DFT results

| formula | space group | system | theory | result | experiment |
|---|---|---|---|---|---|
| boron nitride | P-6m2 | -3% biaxial strain in the (0001) plane, other dimensions held | rev-vdW-DF2 | mean distance to the nearest neighbour 1.407 Å; shortest distance from N to its first shell of neighbours 1.407 Å; longest distance from N to its first shell of neighbours 1.407 Å | - |
| C | Fd-3m | at 9 GPa | DFT-PBE | Poisson's ratio (Hill average) 0.083; longitudinal speed of sound in a polycrystal 18.20 km/s; transverse speed of sound in a polycrystal 12.28 km/s; elastic Debye temperature 2250 K | C (diamond, Fd-3m) at ambient pressure: Poisson's ratio 0.07 (298 K), longitudinal speed of sound 18000 m/s (average value), transverse speed of sound 12.3 km/s (derived from measured elastic constants), Debye temperature 1860 K (approximate value) |
| aluminum | - | +0.8% biaxial strain in the (111) plane | DFT-PBE | resistivity times mean free path, ρλ (in the basal plane) 4.960 10⁻¹⁶ Ω m²; resistivity times mean free path, ρλ (along c) 5.042 10⁻¹⁶ Ω m² | - |
| breithauptite (nickel antimonide) | - | at 10 GPa | DFT (LDA) | calculated band gap 0.00 eV | - |